Calculated properties

Compound & Space group & System & Method & Film's refractive index n at 365 nm & Film's extinction coefficient k at 365 nm \\
\hline
W$_2$Re$_4$CN & P$\bar{6}$m2 & gap: HSE06, wavelength: 365, period: 100, width: 30, height: 150 & PBEsol, with independent particles & 4.12 & 2.77 \\